First-principles data

Pt2Pd2Ni2AlGa [Pmmm, no. 47], 2:2 superlattice
functional: r2SCAN
net spin moment: 0.2 μB/atom

ErHCl, sheet, two layers, parallel, Cl over H
functional: rVV10
net spin moment: 0.9 μB/atom

CoNiPdInSb [Pmm2, no. 25], 1:1 superlattice
functional: PBEsol
net spin moment: 0.1 μB/atom

ZrHfCrSe [Pmma, no. 51], 2:2 superlattice
functional: BEEF-vdW
net spin moment: 0.7 μB/atom

Li2Au2Ni [Pmmn, no. 59], 2:2 superlattice
functional: PBEsol
remark: doubtful
net spin moment: 0.0 μB/atom

PtPdNiAl [Pmmm]
functional: PBEsol
net spin moment: 0.1 μB/atom

LuScMn2Ru2Si4 [C222, no. 21]
functional: r2SCAN
net spin moment: 0.6 μB/atom

KRbGd2Se2S2 [P2/m, no. 10], 1:1 superlattice
functional: LC-ωPBE
net spin moment: 1.8 μB/atom